Crystal	Symmetry	Theory	Elastic shear modulus [GPa]	Young's modulus [GPa]
tetragonal SrZnAsF	#129	r²SCAN	34	87
rhombohedral Lu₆WO₁₂	#148	r²SCAN	75	196
hexagonal Mg₃SiO₅	#186	r²SCAN	60	157
tetragonal NaErF₄	#141	r²SCAN	40	103
Al9Si2O16(BO3)	Cm	r²SCAN	87	224
Mg3CdSe4	P-43m	r²SCAN	17	46
Bi2OSe2	C2/m	r²SCAN+rVV10	16	41
orthorhombic Ta₄AlC₂	#63	r²SCAN	121	311
1T-ZrS₂	#164	r²SCAN+rVV10	26	63
GaAl4Sb5	I-4	r²SCAN	33	82
orthorhombic ScCrC₂	#59	r²SCAN	142	346
monoclinic KCr(SO₄)₂	#12	r²SCAN+U	27	67
trigonal Sb₃Te₂	#164	r²SCAN	17	42
orthorhombic Th₅As₄Se	#71	r²SCAN	46	121
orthorhombic AgAlO₂	-	r²SCAN	32	88
ScZrBi	I4/mmm	r²SCAN+rVV10	36	95